Simulation summary

According to PBEsol, Li2Cr3TeO8 (R-3m) has a maximum spin magnetic moment on a single atom of 2.671 μ_B.
According to PBE, BiPd (P63/mmc) has an enthalpy of formation of -0.3 eV atom⁻¹.
According to r²SCAN, a neutral Bi vacancy (V_Bi) in C15 Au2Bi (24-atom supercell) has a density of states N(E) averaged over approximately EF ± 0.4 eV of 0.321 states/eV per atom.
At the PBEsol level, a S-on-F substitution (S_F) in InH2F (P4/mmm) (1/8 substitution) shows a substitution energy E_sub of 4.1 eV.
According to SevenNet-0+D3(BJ) (machine-learned potential), Hf2ZrS6 (P-31m) has an enthalpy of formation of -1.7 eV atom⁻¹.
At the PBE level, a Fe-on-Ga substitution (Fe_Ga) (site 1 of 2) in Ga2AlAs3 (P3m1) (1/8 substitution) (remark: doubtful) shows a substitution energy E_sub of 1.8 eV.
According to PBE, the (100) facet of B-type yttrium oxide (11.3 Å slab) has an ionization potential (IP) of 4.9 eV.
According to rev-vdW-DF2, a Cl-on-S substitution (Cl_S) (5-fold site) in LiScTaS4 (P2/m) (Cl doping level: 6.25%) has a density of states N(E) averaged over approximately EF ± 0.4 eV of 0.248 states/eV per atom.
According to PBEsol, a neutral Ti vacancy (V_Ti) (site 1 of 3) in ZrTi5N6 (P-3m1) (48 atoms per supercell, pure elements as reference) has an E_f of 4.1 eV.
At the PBE0+D3(BJ) level, the (010) facet of Na3Ag2Cl5 (Immm) (5.5 Å slab) shows an ionization potential (IP) of 6.6 eV.
According to PBE+D3(BJ), ordered MoS0.25Te1.75 (Pm) has a mean atomic volume of 23 Å³ per atom.
According to LDA, the (0001) facet of Au2InGa2 (P63/mmc) (19.3 Å slab) has an electron work function of 4.3 eV.
According to PBE, a neutral Ag-on-Cd antisite in AgCd (Pm-3m) (32-atom cell, Ag-rich) (remark: doubtful: it includes the strain energy of another functional's geometry) has an E_f of -0.1 eV.
According to HSEsol, zinc-blende gallium arsenide (F-43m) has a calculated E_gap of 1.2 eV. As measured, GaAs (F-43m) has a band gap of 1.43 eV (zincblende).
According to PBEsol, chalcopyrite CuGaTe2 (I-42d) has a mean atomic volume of 27 Å³ per atom.
According to PBE+D3(BJ), Cs2CdCl2F2 (I4/mmm) has an electron band mass of 0.53 m₀.
According to r²SCAN, a neutral native C interstitial (C_i) in TiHfCN (R-3m) (32-atom supercell) has a density of states N(E) averaged over approximately EF ± 0.4 eV of 0.299 states/eV per atom.
According to r²SCAN, TiCrSb2 (P-3m1) (remark: doubtful) has a total magnetic moment per atom of 0.5 μB/atom.
According to PBEsol, Cd4Zn4Se3Te5 (Pm) has an electron band mass of 0.06 m₀.
According to r²SCAN, nickel gallium sulfide (P-3m1) (remark: not the ground state) has a total magnetic moment per atom of 0.3 μB/atom.
At the LDA level, LaScBiAlO6 (R3) shows a calculated E_gap of 2.4 eV.
According to r2SCAN+D3(BJ), a neutral Si vacancy (V_Si) in willemite-II silicon nitride (28-atom supercell, Si-rich conditions) (remark: doubtful: it includes the strain energy of another functional's geometry) has an E_f of 10.7 eV.
At the LDA level, the (100) surface of RhCo (Pmmn) (6.5 Å film) shows a surface energy of 3.0 J/m2.
According to r²SCAN, VRuN (I-4m2) has a density of states N(E) averaged over approximately EF ± 0.4 eV of 0.792 states/eV per atom.
According to r²SCAN, the (110) surface of inverse Heusler Mn2RuSi (F-43m) (8.1 Å film) has a density of states N(E) averaged over approximately EF ± 0.2 eV of 0.687 states/eV per atom, a spin polarisation of the electronic states near the Fermi level of -0.23 % and a maximum spin magnetic moment on a single atom of 3.669 μ_B.
According to PBE, Be4Zn6SeS3Te6 (Pm) has an enthalpy of formation of -0.5 eV atom⁻¹.
At the AM05 level, the (100) facet of ferrotapiolite (iron(II) tantalate) (4.8 Å slab) shows a calculated E_gap of 0.0 eV.
According to PBE, the (010) facet of ordered Pt2Ge0.5Si0.5 (C2/m) (6.0 Å slab) has a density of states N(E) averaged over approximately EF ± 0.2 eV of 0.344 states/eV per atom.
According to PBEsol, the (111) facet of L12 PtAu3 (Pm-3m) (4.7 Å slab) has an electron work function of 5.6 eV.
According to PBEsol, the (001) surface of Pd4Se (P-421c) (8.5 Å film) has a mean nearest-neighbor separation of 2.445 angstrom, a separation of the film's two opposite outermost atomic planes of 6.943 angstrom and a smallest interatomic separation of 2.419 angstrom.
According to r²SCAN, a neutral Fe vacancy (Vac_Fe) in half-Heusler VFeSb (24-atom supercell) (remark: doubtful) has a net spin magnetization integrated over the cell of 2 μ_B and a maximum spin magnetic moment on a single atom of 1.721 μ_B.
At the r²SCAN level, the (110) facet of B2 LiHg (6.9 Å slab) shows a density of states N(E) averaged over approximately EF ± 0.2 eV of 0.340 states/eV per atom.